Compound & Space group & Case & Method & Remark & Result \\
\hline
Mo₃Zn₂N & P4₁32 & - & vdW-DF-C09 & doubtful: it includes the strain energy of another functional's geometry & formation energy per atom -0.33 eV/atom \\
ordered In₀.₇₅Ga₀.₂₅Sb & Pmm2 & point defect V_Sb× (next to 1 Ga and 3 In), 32-site supercell, all Δμ = 0 relative to the elemental phases & r²SCAN & doubtful & defect formation energy 2.60 eV \\